First-principles data

Compound; Symmetry; Functional; ΔEf [eV per atom]
HfTi₄S₄Se₆; P3m1; r²SCAN+D3(BJ); -1.4
Zr₄NiCu; P4/mmm; MACE-MPA-0 (machine-learned potential); -0.2
HfPtCu₄; F4̄3m; DFT (PBEsol); -0.4
Mg₃PCl₃; Pm3̄m; PET-OMat-S (machine-learned potential); -1.5
Sc₄Se₃SCl₄; Fmm2; r²SCAN+rVV10; -2.3
TaWVC3; R3; hybrid DFT (HSE06); -0.2
MgAgZn; Imma; DFT (PBEsol); -0.2
BaIn4GeSi2; P4/mmm; SG4; -0.1